We ran scalar-relativistic r2SCAN on a single gas-phase pair of neutral Cd and La atoms (most stable electronic state found, E = 0 for the dissociated atoms) (remark: not checked against measurements) and found that its interaction energy (0.35 Å apart) is 9736.1 eV, its interaction energy (0.4 Å apart) is 6795.6 eV, its interaction energy (0.45 Å apart) is 4878.2 eV, its interaction energy (0.5 Å apart) is 3586.2 eV, its interaction energy (0.6 Å apart) is 1985.3 eV and its interaction energy (0.7 Å apart) is 1163.7 eV. When an isolated pair of neutral Fe and Re atoms (lowest electronic state found, relative to the separate atoms) is calculated with scalar-relativistic CCSD(T) (remark: not checked against measurements; lacks spin-orbit coupling, which matters here), the interaction energy (1 Å apart) is 131.4 eV, the interaction energy (1.1 Å apart) is 77.21 eV, the interaction energy (1.2 Å apart) is 44.73 eV, the interaction energy (1.3 Å apart) is 25.43 eV, the interaction energy (1.4 Å apart) is 14.26 eV and the interaction energy (1.5 Å apart) is 7.869 eV. We ran scalar-relativistic CCSD(T) on a single gas-phase pair of neutral Cr and Zn atoms (most stable electronic state found, E = 0 for the dissociated atoms) (remark: not checked against measurements) and found that its interaction energy (0.25 Å apart) is 7780.2 eV, its interaction energy (0.3 Å apart) is 5034.2 eV, its interaction energy (0.35 Å apart) is 3443.0 eV, its interaction energy (0.4 Å apart) is 2443.6 eV, its interaction energy (0.45 Å apart) is 1689.5 eV and its interaction energy (0.5 Å apart) is 1186.4 eV. We ran scalar-relativistic PBE0 on a single gas-phase pair of neutral Mg and Bi atoms (most stable electronic state found, E = 0 for the dissociated atoms) (remark: not checked against measurements; lacks spin-orbit coupling, which matters here) and found that its interaction energy (1.6 Å apart) is 13.36 eV, its interaction energy (1.8 Å apart) is 6.325 eV, its interaction energy (2 Å apart) is 2.676 eV, its interaction energy (2.2 Å apart) is 0.860 eV, its interaction energy (2.4 Å apart) is 0.066 eV and its interaction energy (2.6 Å apart) is -0.317 eV. When a system of two uncharged Te atoms in free space (most stable electronic state found, E = 0 for the dissociated atoms) is calculated with scalar-relativistic ωB97M-V (remark: not checked against measurements), the interaction energy (1.4 Å apart) is 62.55 eV, the interaction energy (1.5 Å apart) is 42.27 eV, the interaction energy (1.6 Å apart) is 28.05 eV, the interaction energy (1.8 Å apart) is 10.90 eV, the interaction energy (2 Å apart) is 2.556 eV and the interaction energy (2.2 Å apart) is -1.165 eV. When a single gas-phase pair of neutral Cu and As atoms (most stable electronic state found, E = 0 for the dissociated atoms) is calculated with scalar-relativistic ωB97M-V (remark: not checked against measurements), the interaction energy (1.2 Å apart) is 36.60 eV, the interaction energy (1.3 Å apart) is 22.21 eV, the interaction energy (1.4 Å apart) is 13.14 eV, the interaction energy (1.5 Å apart) is 7.337 eV, the interaction energy (1.6 Å apart) is 3.603 eV and the interaction energy (1.8 Å apart) is -0.279 eV. When a single gas-phase pair of neutral As and Pt atoms (most stable electronic state found, E = 0 for the dissociated atoms) is calculated with scalar-relativistic ωB97M-V (remark: not checked against measurements), the interaction energy (0.35 Å apart) is 8835.0 eV, the interaction energy (0.4 Å apart) is 6057.0 eV, the interaction energy (0.45 Å apart) is 4276.8 eV, the interaction energy (0.5 Å apart) is 3059.0 eV, the interaction energy (0.6 Å apart) is 1600.4 eV and the interaction energy (0.7 Å apart) is 895.7 eV. When a single gas-phase pair of neutral Rh and Ba atoms (most stable electronic state found, E = 0 for the dissociated atoms) is calculated with scalar-relativistic LDA (remark: not checked against measurements), the interaction energy (0.35 Å apart) is 9166.6 eV, the interaction energy (0.4 Å apart) is 6351.7 eV, the interaction energy (0.45 Å apart) is 4585.6 eV, the interaction energy (0.5 Å apart) is 3389.0 eV, the interaction energy (0.6 Å apart) is 1904.1 eV and the interaction energy (0.7 Å apart) is 1097.5 eV.